r2SCAN meta-GGA predicts that antimony substituting for molybdenum (Sb_Mo) in tetragonal MoSiC2 [P-4m2] (1 out of 8) has a DOS within ~0.4 eV of E_F of 0.573 states/eV per atom.

r2SCAN+D3(BJ) predicts that bismuth substituting for tellurium (Bi_Te) in vulcanite CuTe [Pmmn] (with 25% bismuth) has a DOS within ~0.4 eV of E_F of 0.340 states/eV per atom.

DFT-LDA gives tin substituting for aluminum (Sn_Al) (site 1 of 4) in orthorhombic intermetallic Ta3Al5 [Pmmm] (with 20% tin) a DOS within ~0.4 eV of E_F of 0.590 states/eV per atom.

DFT (PBE) gives Au substituting for Pd in PtPdSi [F-43m] (1 in 8) a DOS within ~0.4 eV of E_F of 0.429 states/eV per atom.

DFT (PBE) predicts that orthorhombic PtSi [Pnma] has a DOS within ~0.4 eV of E_F of 0.253 states/eV per atom.

DFT (PBEsol) predicts that tungsten substituting for tantalum (W_Ta) (site 1 of 2) in rhombohedral ordered Ta0.8Nb0.2C [R-3m] (with 25% tungsten) has a DOS within ~0.4 eV of E_F of 0.360 states/eV per atom.

DFT (PBE) predicts that tetragonal K2RuMoO6 (potassium ruthenium molybdenum oxide) [P4/mmm] (remark: doubtful) has a DOS within ~0.4 eV of E_F of 0.325 states/eV per atom.

r2SCAN meta-GGA predicts that Te substituting for As in Ba2Mn3As2O2 [I-4m2] (1 in 8) has a DOS within ~0.4 eV of E_F of 0.276 states/eV per atom, a total spin magnetic moment of the cell of 16.69 μB and a maximum atom-resolved spin moment of 3.712 μB.

vdW-DF2 gives the neutral oxygen interstitial (O_i) in monoclinic IrPtPd2Si4 (iridium platinum palladium silicide) [Pm] (supercell of 32 atoms) a DOS within ~0.4 eV of E_F of 0.211 states/eV per atom.

r2SCAN+rVV10 gives C14 Mg2Y [P63/mmc] a DOS within ~0.4 eV of E_F of 0.966 states/eV per atom.

DFT (PBE) gives monoclinic SrTaNb2C6 (strontium tantalum niobium carbide) [Cm] a DOS within ~0.4 eV of E_F of 0.367 states/eV per atom and an enthalpy of mixing ΔH_mix from the R3m end members SrNb3C6 and SrTa3C6 of -1.157 meV/atom.

PBEsol+D3(BJ) gives lead substituting for tin (Pb_Sn) in hexagonal intermetallic Cu3Sn [P6_3/mmc] (with 25% lead) a DOS within ~0.4 eV of E_F of 0.289 states/eV per atom.